DFT results

Task: estimate the r²SCAN result for NZr2 (space group I41/amd).
Answer: TCR at room temperature 0.40 % per K, specific electrical resistance at 77 K 5.9 μΩ·cm, electrical resistivity ρ at room temperature of a 8 nm wire oriented along the most favourable of the three axes 67 μΩ·cm, current-weighted electron mean free path at room temperature 4.9 nm, Drude relaxation time at room temperature 10 fs and carrier thermal conductivity at room temperature according to the Wiedemann–Franz law 16 W/m·K

Task: estimate the HSE result for the Zr 3d5/2 level in Ba2O6TiZr (space group Fm-3m).
Answer: binding energy with respect to the top of the valence band 177.75 eV

Task: estimate the HSE06 + SOC result for hole transport in CaGaO5Sb (space group C2/c).
Answer: (PF/τ)_max (300 K) 13 ×10¹⁰ W/(m K² s), (PF/τ)_max (600 K) 22 ×10¹⁰ W/(m K² s) and (PF/τ)_max (900 K) 25 ×10¹⁰ W/(m K² s)

Task: estimate the HSE result for SrCoAs2O7 (space group P21/c).
Answer: clamped-ion dielectric permittivity ε(∞) 3.00, refr. index 1.73, optical anisotropy Δn 0.015, optical reflectivity at photon energies below Eg 0.072 and electronic polarisability 14.5 Å³ per formula unit